Calculated properties

Fe₂Co (P3̄m1, trigonal) by HSE12 => wavenumber of the lowest-lying optical phonon at the Brillouin zone centre (negative if imaginary) 177.5 cm^-1